Simulation summary

InP, Se-P pair (Se_{P}–P_{In}), in its lowest form at each charge by hybrid DFT (HSE06) (remark: the pair may not be bound) => relaxation volume (charge +2, Fermi level at the valence band top) 0.1 Å³, relaxation volume (charge +2, Fermi level at the conduction band bottom) 28.5 Å³, slope of the formation energy with tensile biaxial strain in the (001) plane (charge +2, Fermi level at the valence band top) 0 meV/%, slope of the formation energy with tensile strain under uniaxial stress along [110] (charge +2, Fermi level at the valence band top, minimum over orientations) -38 meV/%, slope of the formation energy with tensile strain under uniaxial stress along [110] (charge +2, Fermi level at the valence band top, maximum over orientations) 37 meV/%
step CO2* → CO* + O* on CO-precovered NiSi(111) (Ni/Si termination, 8.6 CO nm⁻²), 1.16 nm² cell by r2SCAN+rVV10//rev-vdW-DF2 (remark: the same calculation in rev-vdW-DF2 missed its lab check on clean surfaces' barriers; the layer rearranges into a higher form than its reference, and a lower one may exist; the surface itself rearranges) => reverse activation barrier from the separately adsorbed products 0.90 eV
H2O* decomposition to OH* and H* on the (211) face of rhodium carrying 1.7 acetylacetonate groups per square nanometer, 1.78 nm² cell, acac: acetylacetonate by harmonic transition-state theory on RPBE//rev-vdW-DF2 => log10 of the forward rate constant in s⁻¹ (200 °C) 3.3, log10 of the forward rate constant in s⁻¹ (300 °C) 5.0, log10 of the forward rate constant in s⁻¹ (400 °C) 6.2, log10 of the backward rate constant in s⁻¹ (300 °C, per site at unit coverages) 2.8
monoclinic HfO2 [P2_1/c], Ta-Ba pair (Ta_{Hf}–Ba_{Hf}), charge -1, atom: Ba with 7 O at 2.36 to 2.59 Å, part of the defect by HSE06 ΔSCF on r2SCAN geometries (remark: such values missed their lab check, which had only other elements) => core-level Ba 3d binding-energy shift (relative to Ba on Hf's site at charge -2) 0.27 eV
solid Ru(C11H17)(C7H5F6) (C11H17 has SMILES CCc1c(C)c(C)[c-](C)c1C, C7H5F6 has SMILES C=C(C=C([CH2-])C(F)(F)F)C(F)(F)F), molecular crystal, space group P21, 2 formula units per primitive cell by rev-vdW-DF2 (remark: this method missed its lab check on differences between like compounds; this functional's sublimation energies depend on the pseudopotentials) => sublimation enthalpy at 298 K 107.7 kJ/mol
gas-phase formation of MoO(NH2)4 and HCl from MoO(NH2)3Cl and NH3 by protonolysis by ωB97X-D3(BJ) => Mo-N distance (new bond in the first product) 1.96 Å, Mo-N Mayer bond order (new bond in the first product) 1.10, Hirshfeld charge on the Mo in the first product 0.91 e, H-Cl distance (new bond in the second product) 1.28 Å, H-Cl Mayer bond order (new bond in the second product) 0.99
non-crystalline In–Ga–Zn oxide with [In]:[Ga]:[Zn] = 5:1:3, Zn atom (bonded to 5 O; to 4 O without the defect; 2.74 Å from the defect) at interstitial H (charge +1; as a hydroxyl; nearest metals In at 2.5 Å, In at 2.6 Å, Zn at 2.6 Å, In at 2.7 Å and Zn at 2.7 Å) by DFT (r2SCAN) (remark: not checked against measurements; a learned potential made the glass; without the cell's charged background, about 0.2 eV higher per unit of positive charge; with the core hole its sign may differ) => initial-state Zn 1s binding-energy shift (relative to its element's mean in the defect-free film) 0.12 eV, initial-state Zn 1s binding-energy shift (relative to the same atom without the defect) -0.30 eV
reaction Ti(cyclo[CCHCHCHCH])(N(CH3)2)3* → Ti(N(CH3)2)3* + cyclo[CCHCHCHCH]* on Si/Ti-terminated C54-TiSi2(131) (axes a < b < c) by r2SCAN+rVV10//rev-vdW-DF2 (remark: this method puts whole depositions too far uphill; an adsorbate's ring lies on the surface, and has nearly left its metal) => reaction energy (each species adsorbed separately) -2.04 eV
Ta/N co-doped BaZrO3 perovskite (1 Ta replacing Zr and 1 N replacing O per 8 f.u.), lowest arrangement found, stress-free, space group P4 by r2SCAN+rVV10 (remark: not checked against measurements; its symmetry isn't settled) => mean bond length of Ba 2.957 Å, shortest bond of Ba 2.897 Å, effective coordination number of Ba 12.0, largest displacement of Ba from its ideal site 0.04 Å, mean bond length of Zr 2.099 Å, shortest bond of Zr 2.080 Å
clean Al(111), ordered monolayer of the phosphonic acid C6H7O3P (R-PO(OH)2 → RPO3H* + ½ H2, R = phenyl), 3.63 molecules per nm², 1 per cell by r2SCAN+rVV10 on rev-vdW-DF2 geometries (remark: not checked against measurements; a thicker slab binds a little more weakly) => reaction energy per molecule (from the uncoated surface and the gas, negative if favourable) -2.85 eV
a-As2Se3, reaction As-Se + HF → As-F + H-Se of one molecule with one As-Se bond, at one 2.43 Å bond picked for a low product, with the attacked As bonded to 3 Se, and the leaving Se to 2 As at an angle of 88° to the bond by transition-state theory on r2SCAN+rVV10 (remark: not checked against measurements; a learned potential made the glass; other bonds change too; may be several orders of magnitude too high; the highest of 3 saddles; no tunnelling or back reaction) => log10 of the rate constant in s⁻¹ (once the molecule is beside the bond, 25 °C) -10.9, log10 of the rate per bond in s⁻¹ (in equilibrium with the gas at 1 bar, 25 °C) -11.0
a free-standing (100) film of 6 cation layers cut from polar orthorhombic (Pca21) ZrO2, polar axis c, 1×2 cell, bare, doped with 2 In for Zr and 1 O vacancy per 51 Å² cell, dopants in the middle layers by r2SCAN+rVV10 (remark: not checked against measurements; the doped film is only metastable; includes a rearrangement of a face) => solution energy (taking up bixbyite In2O3 and giving off monoclinic ZrO2) 0.850 eV per In, magnitude of the change on doping in the vacuum-level step 0.25 eV
the reaction NbBr5* → NbBr4* + Br* on Si-terminated NbSi2(10-12) precovered with 7.8 Cl per nm², 1.53 nm² cell by r2SCAN+rVV10//rev-vdW-DF2 (remark: the same calculation in rev-vdW-DF2 missed its lab check on clean surfaces' barriers; the layer has a lower arrangement that the search missed; the surface itself rearranges; the layer rearranges into a higher form than its reference, and a lower one may exist; any barrier to entering the layer is left out) => energy of the transition state relative to the gas-phase reactant -0.20 eV
AlN, vacancy-S pair (V_{N}–S_{N}), charge +1, spin 1/2, about C1 symmetry, nucleus: Al with 3 N at 1.87 to 1.89 Å, 3.12 Å from the atom with the most spin by PBEsol on HSE06 geometries (remark: the isotropic part lacks core polarization) => isotropic ²⁷Al hyperfine coupling a 156 MHz, axial ²⁷Al hyperfine coupling b (A∥ = a + 2b) 12.6 MHz
gaseous Si(OEt)4, name: tetraethoxysilane (TEOS) by binary-encounter-Bethe (BEB) theory on G0W0 levels//ωB97X-D3(BJ) (remark: not checked against measurements) => electron energy at the peak of the ionization cross section 80 eV
CoSi2(111) (bare, Si-Co-Si termination), C atom (bonded to 3 C and O) of intact adsorbed tBuOH, coverage 0.91 per nm² by PBEsol ΔSCF on r2SCAN+rVV10 geometries (remark: its lab check passed, but had no case like this) => core-level C 1s binding energy (from the Fermi level, calibrated to one measured line) 286.98 eV
Rh(CH3)2F4···Al(CH3)2F product complex formed by gas-phase ligand exchange between Rh(CH3)F5 and Al(CH3)3, quartet by ωB97X-D3(BJ) => Al-F distance (bond that the reaction forms) 1.67 Å, Al-F Mayer bond order (bond that the reaction forms) 1.05
amorphous ternary oxide containing gallium and zinc in a mole ratio of 1 to 2, O atom (neighbours Zn at 1.88 Å (which has 4 O), Zn at 1.91 Å (3 O), Zn at 1.93 Å (4 O)), defect-free, quenched sample 4, 1 eV broadening, energy scale calibrated to ZnO's measured peak by r2SCAN with half a core hole (remark: not checked against measurements; a learned potential made the glass) => peak cross-section of the O K-edge absorption (1st of 4 peaks) 1.11 Mb, peak cross-section of the O K-edge absorption (2nd of 4 peaks) 1.14 Mb, peak cross-section of the O K-edge absorption (3rd of 4 peaks) 0.51 Mb, peak cross-section of the O K-edge absorption (4th of 4 peaks) 0.54 Mb
ZnInGaO4 [R3m], B on O's site, ordered model, (3 Ga + 1 Zn)-coordinated O site, charge +3, B relaxed off the site, like an interstitial beside a vacancy, no free-carrier scattering, 1e20 defects/cm³, averaged over directions by r2SCAN + T-matrix and Boltzmann transport (remark: this method missed its lab check on dopants that give free carriers; the defect's scattering is probably a little low; the real, disordered material conducts heat much less well; its structure depends on the supercell's size) => lattice thermal conductivity at 300 K (free paths limited by boundaries to 20 nm) 3.85 W/(m K), lattice thermal conductivity at 300 K (free paths limited by boundaries to 100 nm) 5.73 W/(m K), lattice thermal conductivity at 300 K (free paths limited by boundaries to 1000 nm) 9.03 W/(m K)
amorphous ternary oxide containing indium and gallium in a mole ratio of 1 to 5, O atom (bonded to 1 In and 2 Ga; 2.65 Å from the defect) (the lower in coupling of 2 such) at interstitial H (charge -1; as H on metal; nearest metals Ga at 1.6 Å, In at 2.0 Å, In at 3.3 Å, Ga at 3.4 Å and Ga at 3.5 Å) by DFT (r2SCAN) (remark: such values missed their lab check; a learned potential made the glass; usually not the lowest form at this charge; the sign means little, as η is near 1) => quadrupole coupling C_Q of ¹⁷O -4.25 MHz, field-gradient asymmetry η 0.95
solid Li2Pb2(OtBu)6, molecular crystal, space group P21/c, 2 formula units per primitive cell by rev-vdW-DF2 => mean Pb-O bond length 2.249 Å, mean Li-O bond length 1.988 Å, mean bridged Li-Li distance 2.630 Å, shortest intermolecular C-H contact 2.82 Å, shortest intermolecular H-H contact 2.30 Å, shortest intermolecular C-C contact 3.73 Å
hexagonal-phase La2O3(0001), bare, band of the C-H stretch of CH3 bonded to N (the 3rd highest in wavenumber of 3 such; one mode per cell) at the reacting site after the step SiMe3(NMe2) → SiMe3* + NMe2*, 1.2 nm² cell by rev-vdW-DF2 (remark: the product may have lower forms) => mean length of the stretching bonds 1.133 Å
β-Si3N4 [P6_3/m], Si-Al pair (Si_{N}–Al_{Si}), on the N site with 3 Si neighbours at a mean 1.73 Å, net spin 0 μB at charge 0 and 1 μB at charge -1, in a metastable form at charge -1 by hybrid DFT (HSE06) (remark: one charge is never the lowest (negative U); the pair isn't bound at some charges) => mass-weighted displacement ΔQ between the charge states (0/-1) 3.62 amu^½ Å, largest displacement of an atom between the charge states (0/-1) 0.59 Å
zircon-type HfSiO4, Pt interstitial migration, path: the lowest for long-range travel along one line, charge 0 by DFT (PBEsol) (remark: not checked against measurements) => migration barrier 0.89 eV, migration volume (positive if pressure raises the barrier) 1.4 Å³, slope of the migration barrier with tensile biaxial strain in the (001) plane -57 meV/%, slope of the migration barrier with tensile strain under uniaxial stress along [100] (minimum over orientations) -29 meV/%, slope of the migration barrier with tensile strain under uniaxial stress along [100] (maximum over orientations) -25 meV/%
the gas-phase ligand exchange NbH2F3 + SiH4 → NbH3F2 + SiH3F by transition-state theory with Eckart tunneling on ωB97M-V//ωB97X-D3(BJ) (remark: not checked against measurements) => log10 of the reaction probability per collision (100 °C, high-pressure limit) -9.4, log10 of the reaction probability per collision (200 °C, high-pressure limit) -8.3, log10 of the reaction probability per collision (300 °C, high-pressure limit) -7.5, log10 of the reaction probability per collision (400 °C, high-pressure limit) -7.0
oxidation by aqueous H2O2 of the Si–Si bond in silicon modeled as a SiH2(SiH3)–SiH3 cluster, 2 further explicit waters, etchant at 1 mol/L, multistep oxidation by ωB97M-V/SMD//B3LYP-D4 (remark: this method missed its lab check; the change with temperature is unreliable) => Gibbs energy barrier at 80 °C (largest rise from the reactants or any minimum reached first) 127.3 kJ/mol, log10 of the Eyring rate per bond in s⁻¹ (80 °C, 1 mol/L of etchant) -6.0
α-AlF3(01-12) carrying one AlF3 adspecies, reaction Al(NH2)* + 2 F* → AlF2(NH2)(g) at the added Al atom (originally bonded to 5 F), 1.92 nm² cell by RPBE//r2SCAN+rVV10 (remark: not checked against measurements) => desorption energy of the etch product 2.26 eV
Si vacancy (V_Si) near the SiO2/4H-SiC(1-100) interface, 2.8 Å into the 4H-SiC from interface 1, at a site bonded to 4 C by hybrid DFT (HSE06) (remark: one site in one model; this method missed its lab check) => isotropic C-13 hyperfine coupling of the atom with the most spin (charge state -3) 123.6 MHz
reaction Ir(EtCp)(chd)* + O* → Ir(chd)* + cyclo[C(CH2CH3)(O)CHCHCHCH]* on Ir(100), chd: 1,3-cyclohexadiene by r2SCAN+rVV10//rev-vdW-DF2 (remark: the same calculation in rev-vdW-DF2 missed its lab check; an adsorbed state has a lower form, perhaps behind a barrier; DFT didn't follow the whole path) => activation barrier from the separately adsorbed reactants 0.28 eV
gas-phase formation of Hf(PH2)Cl3 and HCl from HfCl4 and PH3 by protonolysis by PBE0-D3(BJ)//ωB97X-D3(BJ) (remark: the same calculation in ωB97M-V missed its lab check on activation energies; the saddle lies below the separated products) => activation enthalpy at 298 K (from separated reactants, singlet path) 127.5 kJ/mol
excess Ga atom in non-crystalline Ta3N5, charge +3, Fermi level at mid-gap, mean over cells' lowest sites by DFT (r2SCAN) (remark: not checked against measurements; a learned potential made the glass) => solution energy (against bulk Ga) -1.86 eV, solution energy (against a free Ga atom) -4.70 eV
Re [P6_3/mmc], free-standing (10-10) slab, 3.11 nm thick,, 26 atomic layers, both faces Re-terminated and cut 0.80 Å above the next layer, 300 K, current along [1-210] by DFT (r2SCAN) (remark: not checked against measurements) => ballistic conductance per width 38.3 G₀/nm, ballistic conductance per cross-sectional area 0.955 ×10¹⁵ S/m², ratio to the bulk's ballistic conductance per area 0.859, ratio to the bulk's conductivity (at the same constant relaxation time) 0.702